Computed values

HSE06 predicts that a missing Ge atom close to the GeO2/Ge(001) heterointerface (7.9 Å into the Ge from interface 1, at a site bonded to 4 Ge) (remark: one site in one model; one charge is only metastable; a nearby site is lower; a lower state of another sort isn't counted; not converged with the cell's size; this method missed its lab check) has a defect level (-3/-4) above EV of germanium of 0.94 eV, a distance of the (-3/-4) trap level below EC of Ge of -0.28 eV, an E(-3/-4) − EV, with EV of amorphous GeO2 of 4.46 eV and a trap depth below the conduction band of amorphous GeO2, -3/-4 transition of 0.72 eV.

r2SCAN predicts that an O vacancy near the interface of HfO2 on Ge(001) (0.4 Å into the amorphous HfO2 from interface 1, the upper (001) face of Ge against HfO2) (remark: one site in one model; one charge is only metastable; includes a wider rearrangement of the stack; the carrier is trapped on other atoms nearby; the same calculation in HSE06 missed its lab check) has a defect level (+1/0) above EV of germanium of -0.29 eV.

HISS predicts that an interstitial O atom near the interface of an Al2O3 layer on Ge(001) (1.5 Å into the Ge from interface 2, the lower (001) face of Ge against Al2O3, bonded to 2 Ge at charge 0, bonded to 1 Al + 2 Ge at charge -2) (remark: one site in one model; a metastable level in HSE06; not converged with the cell's size; the same calculation in HSE06 missed its lab check) has a defect level (-1/-2) above EV of germanium of 0.81 eV.